Computed values

single Ag atom adsorbed on Cu(100) / RPBE (remark: the same calculation in r2SCAN+rVV10 missed its lab check on barriers) / lowest hopping diffusion barrier: 0.342 eV
one adsorbed Cu atom on a (110)-oriented W substrate compressed by 1.5% along both in-plane directions / RPBE (remark: not checked against measurements) / lowest hopping diffusion barrier: 0.251 eV
a single Ru adatom on Co(0001) with Al in a quarter of its top layer / RPBE (remark: not checked against measurements; the added element's arrangement is assumed) / lowest hopping diffusion barrier: 0.576 eV
single W atom adsorbed on Mo(100) / r²SCAN+rVV10 (remark: this method missed its lab check on barriers; the slab's magnetism may be an artefact) / lowest hopping diffusion barrier: 2.243 eV / adatom–surface atom exchange barrier, E$_{ex}$: 1.535 eV
lone Cu adatom on two epitaxial Pt monolayers strained to the in-plane lattice of the underlying Ru(0001) / r²SCAN+rVV10 (remark: not checked against measurements; the added element's arrangement is assumed) / lowest hopping diffusion barrier: 0.164 eV
adsorbed Mo monomer on Ta(110) stretched biaxially by 3% / PBEsol (remark: not checked against measurements) / lowest hopping diffusion barrier: 0.763 eV
adsorbed Pt monomer on two Pt monolayers grown pseudomorphically on Ir(111) / r²SCAN+rVV10 (remark: not checked against measurements; the added element's arrangement is assumed) / lowest hopping diffusion barrier: 0.272 eV
Ag/θ-TaN(0001) (single adatom, clean Ta-terminated surface) / rev-vdW-DF2 (remark: the same calculation in r2SCAN+rVV10 missed its lab check on barriers) / lowest hopping diffusion barrier: 0.148 eV
a single Si adatom on bare Si(100), with buckled dimers (p(2×2)) / PBEsol (remark: the same calculation in r2SCAN+rVV10 missed its lab check on barriers; probably depends on the cell's size) / lowest hopping diffusion barrier: 0.483 eV / activation energy for surface diffusion by hopping, second-lowest-barrier direction: 1.144 eV
a single Cr adatom on bare TiN(111), ending in Ti / rev-vdW-DF2 (remark: the same calculation in r2SCAN+rVV10 missed its lab check on barriers; the program warned about an electronic state) / lowest hopping diffusion barrier: 0.119 eV
Rh adatom (single) on Rh(111), top layer Rh_3Ru in composition / PBEsol (remark: not checked against measurements; the added element's arrangement is assumed) / lowest hopping diffusion barrier: 0.480 eV
single H atom adsorbed on Ag(111) / r²SCAN+rVV10 (remark: this method missed its lab check on barriers) / lowest hopping diffusion barrier: 0.106 eV